We ran harmonic transition-state theory on rev-vdW-DF2 on CHCCHCHCCH2C* dissociation into CHCCHCHC* and CH2C* on Ir(100) (remark: this method missed its lab check on barriers) and found that its log10 of the forward rate constant in s⁻¹ at 200 °C is 2.2, its log10 of the forward rate constant in s⁻¹ at 300 °C is 4.3, its log10 of the forward rate constant in s⁻¹ at 400 °C is 5.7 and its log10 of the reverse rate coefficient in s⁻¹ per surface site at 300 °C, for unit coverages of the reacting species is 4.3.

We ran harmonic transition-state theory on r2SCAN+rVV10//rev-vdW-DF2 on the Al(C2H5)3Cl* + NiCl* → Al(C2H5)2Cl* + Ni(C2H5)Cl* step on the (100) surface of NiAl with Al termination (remark: the same calculation in rev-vdW-DF2 missed its lab check on barriers; the saddle is only one stage's, and another may be higher; DFT didn't follow the whole path) and found that its log10(kf/s⁻¹) at 200 °C, per site at unit coverages is 7.8, its log10(kf/s⁻¹) at 300 °C, per site at unit coverages is 8.6, its log10(kf/s⁻¹) at 400 °C, per site at unit coverages is 9.1 and its log10 of the reverse rate coefficient in s⁻¹ per surface site at 300 °C, for unit coverages of the reacting species is 1.2.

When the reaction Al(EtCp)Cl* → Al(EtCp)* + Cl* on Al-terminated Ni2Al3(10-11) is calculated with harmonic transition-state theory on RPBE//rev-vdW-DF2, the log10 of the forward rate constant in s⁻¹ at 200 °C is 13.0, the log10 of the forward rate constant in s⁻¹ at 300 °C is 13.1, the log10 of the forward rate constant in s⁻¹ at 400 °C is 13.1 and the log10 of the reverse rate coefficient in s⁻¹ per surface site at 300 °C, for unit coverages of the reacting species is 5.6.

When surface dissociation TiO(CH3CH(CH3)O)* → TiO* + CH3CH(CH3)O* on TiN(100) with N/Ti termination is calculated with harmonic transition-state theory on optB88-vdW//rev-vdW-DF2 (remark: the same calculation in rev-vdW-DF2 missed its lab check on barriers), the log10 of the forward rate constant in s⁻¹ at 200 °C is -6.8, the log10 of the forward rate constant in s⁻¹ at 300 °C is -3.4, the log10 of the forward rate constant in s⁻¹ at 400 °C is -1.0 and the log10 of the reverse rate coefficient in s⁻¹ per surface site at 300 °C, for unit coverages of the reacting species is 8.8.

When the reaction H2O* + Cl* → HCl* + OH* on Rh(100) is calculated with harmonic transition-state theory on r2SCAN+rVV10//rev-vdW-DF2 (remark: the same calculation in rev-vdW-DF2 missed its lab check on barriers; only an estimate, as no saddle converged; a reactant or product has no intact minimum), the log10(kf/s⁻¹) at 200 °C, per site at unit coverages is -5.2, the log10(kf/s⁻¹) at 300 °C, per site at unit coverages is -2.0 and the log10(kf/s⁻¹) at 400 °C, per site at unit coverages is 0.2.

When the reaction Cu(CF3C(O)CC(CF3)O)(vtms)* → Cu(vtms)* + CF3C(O)CC(CF3)O* on Al/Cu-terminated θ-CuAl2(101) (vtms: vinyltrimethylsilane, SiC5H12) is calculated with harmonic transition-state theory on optB88-vdW//rev-vdW-DF2 (remark: the same calculation in rev-vdW-DF2 missed its lab check on barriers; a bond is so stretched that an adsorbate may be little more than its pieces; the saddle has no imaginary mode on a rigid slab), the log10 of the forward rate constant in s⁻¹ at 200 °C is 11.5, the log10 of the forward rate constant in s⁻¹ at 300 °C is 11.6 and the log10 of the forward rate constant in s⁻¹ at 400 °C is 11.7.

When MoOCl4* dissociation to MoCl4* + O* over Si-precovered, Si-terminated tetragonal MoSi2(112) (16.9 adatoms/nm²) (surface cell area 1.24 nm²) is calculated with harmonic transition-state theory on optB88-vdW//rev-vdW-DF2 (remark: the same calculation in rev-vdW-DF2 missed its lab check on clean surfaces' barriers; the surface itself rearranges; the layer rearranges into a lower form than its reference; the layer has a lower arrangement that the search missed; counts from the reactant's rearranged layer; only an estimate, as no saddle converged), the log10 of the forward rate constant in s⁻¹ at 200 °C is 10.3, the log10 of the forward rate constant in s⁻¹ at 300 °C is 10.7, the log10 of the forward rate constant in s⁻¹ at 400 °C is 11.0 and the log10 of the reverse rate coefficient in s⁻¹ per surface site at 300 °C, for unit coverages of the reacting species is -2.7.

We ran harmonic transition-state theory on RPBE//rev-vdW-DF2 on the reaction RuCl* → Ru* + Cl* on Al/Ru-terminated RuAl(110) and found that its log10 of the forward rate constant in s⁻¹ at 200 °C is 4.3, its log10 of the forward rate constant in s⁻¹ at 300 °C is 5.7, its log10 of the forward rate constant in s⁻¹ at 400 °C is 6.7 and its log10 of the reverse rate coefficient in s⁻¹ per surface site at 300 °C, for unit coverages of the reacting species is 10.8.

We ran harmonic transition-state theory on r2SCAN+rVV10//rev-vdW-DF2 on ligand loss on Co(0001) (Co(acac)3* → Co(acac)2* + acac*) (acac: acetylacetonate) (remark: the same calculation in rev-vdW-DF2 missed its lab check on barriers; its magnetic state may differ from rev-vdW-DF2's; close to its periodic image, so may depend on the cell's size; it probably has a faster way to split; no saddle, and the path may rise further) and found that its log10 of the forward rate constant in s⁻¹ at 200 °C is 8.6, its log10 of the forward rate constant in s⁻¹ at 300 °C is 9.3, its log10 of the forward rate constant in s⁻¹ at 400 °C is 9.8, its log10 of the reverse rate coefficient in s⁻¹ per surface site at 300 °C, for unit coverages of the reacting species is 9.0 and its log10 of the fraction of gas-phase collisions with the surface that lead to reaction at 300 °C is 0.0.

We ran harmonic transition-state theory on r2SCAN+rVV10//rev-vdW-DF2 on the reaction CH3F* → CH3* + F* on Al/Cu-terminated η2-CuAl(001) (axes b < c < a) (remark: the same calculation in rev-vdW-DF2 missed its lab check on barriers) and found that its log10 of the forward rate constant in s⁻¹ at 200 °C is 9.2, its log10 of the forward rate constant in s⁻¹ at 300 °C is 9.9, its log10 of the forward rate constant in s⁻¹ at 400 °C is 10.4, its log10 of the reverse rate coefficient in s⁻¹ per surface site at 300 °C, for unit coverages of the reacting species is -14.3 and its log10 of the fraction of gas-phase collisions with the surface that lead to reaction at 300 °C is -1.4.

We ran harmonic transition-state theory on optB88-vdW//rev-vdW-DF2 on the elementary step H2O* → OH* + H* on C6H6-covered Mo(321) with 1.2 preadsorbed C6H6 per nm² (surface cell area 1.67 nm²) (remark: the same calculation in rev-vdW-DF2 missed its lab check on clean surfaces' barriers) and found that its log10 of the forward rate constant in s⁻¹ at 200 °C is 9.3, its log10 of the forward rate constant in s⁻¹ at 300 °C is 9.9, its log10 of the forward rate constant in s⁻¹ at 400 °C is 10.3 and its log10 of the reverse rate coefficient in s⁻¹ per surface site at 300 °C, for unit coverages of the reacting species is -5.0.

We ran harmonic transition-state theory on rev-vdW-DF2 on the dissociation of adsorbed Si2Cl6 into adsorbed SiCl2SiCl3 and Cl on the Co-covered, Si-terminated CoSi2(111) surface (5.4 Co nm⁻²) (1.12 nm² surface supercell) (remark: this method missed its lab check on clean surfaces' barriers; the saddle is mainly another motion than the bond's breaking; may be too fast, as any rise to the separated fragments isn't counted) and found that its log10 of the forward rate constant in s⁻¹ at 200 °C is 11.8, its log10 of the forward rate constant in s⁻¹ at 300 °C is 11.9, its log10 of the forward rate constant in s⁻¹ at 400 °C is 11.9 and its log10 of the fraction of gas-phase collisions with the surface that lead to reaction at 300 °C is 0.0.